First-principles data

formula	symmetry	system	functional	result	measured
KZr5O2N4	No. 166	-	r²SCAN	enthalpy of formation -2.20 eV atom⁻¹	-
Fe2O3	No. 12	-	r²SCAN	enthalpy of formation -1.60 eV atom⁻¹	Fe2O3 (α, R-3c): formation enthalpy = -824.2 kJ/mol (298 K)
Cs11Sb3O13	No. 1	-	r²SCAN	crystal density 4.26 g/cm^3; formation energy ΔE_cp relative to the most competing phases 48 meV per atom; E_coh per atom 3.53 eV atom⁻¹	-
Hf2TaBi	P4/nmm	-	r²SCAN	enthalpy of formation -0.02 eV atom⁻¹	-
MgGa2O4	No. 74	-	HSE06	cell volume per atom 10.2 Å³/atom	-
HgXe35	P-6m2	(11-20) surface	r2SCAN+rVV10	valence band maximum below the vacuum level 6.66 eV	-
Y16MnGa15O48	No. 2	-	r2SCANh	computed energy gap 2.39 eV	-
HgSn10As30	No. 166	-	r2SCAN+rVV10	cell volume per atom 24.8 Å³/atom	-